DFT results

Compound & System & Functional & Remark & Result \\
\hline
F-modified Si(100) (10.2 F atoms/nm² added to the clean p(2×2) buckled-dimer surface) & recoil ejection of SiF2 from the surface, kick along the outward normal to the group SiF2 as a whole, which has 2 Si-Si bonds to the surface and whose Si lies 1.49 Å below the highest atom, 1.18 nm² cell at 0 K & r2SCAN+rVV10 on r2SCAN geometries & the same calculation in r2SCAN missed its lab check on differences between elements' cohesive energies & E$_{removal}$ (neutral SiF$_{2}$ to infinite separation, unrelaxed) 3.70 eV \\
rearranged form of amorphous SiO2 with F & recoil ejection of O from the surface, kick along the outward normal to the O atom, which has 2 O-Si bonds to the surface and lies 0.80 Å below the highest atom, 1.45 nm² cell at 0 K & HSE06 on r2SCAN geometries & not checked against measurements; a learned potential made the glass & unrelaxed removal energy of neutral O (all atoms fixed) 9.22 eV \\
Si0.5Ge0.5(100), with OH on each dimer's Si and H on its Ge, on alternate sides of the row & recoil ejection of GeH from the surface, kick along the outward normal to the group GeH as a whole, which has 1 Ge-Ge and 2 Ge-Si bonds to the surface and whose Ge lies 2.12 Å below the highest atom, 1.22 nm² cell at 0 K & PBEsol on r2SCAN geometries & not checked against measurements & E$_{removal}$ (neutral GeH to infinite separation, unrelaxed) 6.01 eV \\
β-Si3N4(10-10) with 4.5 NH2 and 4.5 NH per nm² & recoil ejection of Si(NH2) from the surface, kick along the outward normal to the group Si(NH2) as a whole, which has 3 Si-N bonds to the surface and whose Si lies 2.23 Å below the highest atom, 1.32 nm² cell at 0 K & PBEsol on r2SCAN geometries & not checked against measurements & E$_{removal}$ (neutral Si(NH$_{2}$) to infinite separation, unrelaxed) 12.90 eV \\